Calculations on a neutral Pt-site vacancy (next to 8 Pt and 4 Y) in YHfPt6 in No. 123 (relative to the pure elements, supercell of 32 atoms) with AM05 (remark: doubtful: it includes the strain energy of another functional's geometry) yield a formation energy of 2.20 eV.

Calculations on a neutral P-site vacancy in Pd8Zn2P in No. 123 (relative to the pure elements, supercell of 44 atoms) with MACE-MPA-0 (machine-learned potential) yield a formation energy of 3.08 eV.

Calculations on the (10-10) face of AgCuF6 in No. 148 (6.1 Å thick film) with r²SCAN+rVV10 yield an electron affinity of 8.61 eV.

Calculations on Ir2In3 in No. 164 with DFT (r2SCAN) yield a formation energy of -0.22 eV per atom.

Calculations on the (001) surface of MoSi2 in Pnma (16.7 Å film) with WC yield a computed band gap of 0.00 eV.

Calculations on a Zn substitutional on Cd in K2CaCdSb2 in No. 115 (site fraction 1/4) with SCAN0 yield a computed widest gap near the Fermi level of 2.206 eV and a computed gap between filled and empty levels of 2.206 eV.

Calculations on a sheet of SbTeCl in No. 156 (2-layer) with PBEsol+D3(BJ) (remark: doubtful) yield an ionization potential of 6.51 eV.

With PBEsol+D3, we obtain for InGa2Te2Se in Cm a mean electron effective mass of 0.20 electron masses.

Calculations on the (010) face of FeNi5 in No. 65 (20.8 Å thick film) with HSEsol (remark: doubtful: it includes the strain energy of another functional's geometry) yield a surface energy of 2.34 J/m².

Calculations on the (001) surface of Cs2MgCl4 in I4/mmm (8.4 Å film) with MS-PBEl yield a surface energy of 0.05 J/m².

Calculations on a neutral Hf interstitial in HfTe2 in P63mc (24-atom cell) with r²SCAN+D3(BJ) yield a largest shift of a host atom of 0.129 Å.

With DFT (PBEsol), we obtain for Au3Sb2 in Ibam a density of states within about 0.4 eV of the Fermi level of 0.414 states/eV per atom.